DFT results

| compound | space group | system | functional | result |
|---|---|---|---|---|
| tetragonal Sc5As4S | I4/m, no. 87 | antimony on the arsenic site, on 1 of 16 sublattice sites | r2SCAN | lattice constant a 8.612 Å; lattice parameter c 5.449 Å; average bond length at the dopant site (6 nearest neighbors) 2.824 Å; volume change per atom 1.246 % |
| rhombohedral CdInSbSe | R3m, no. 160 | - | HSE06 | lattice constant a 4.518 Å; lattice parameter c 21.88 Å; density ρ 5.513 g/cc; ⟨dNN⟩ 2.711 Å; shortest interatomic distance d_min 2.657 Å |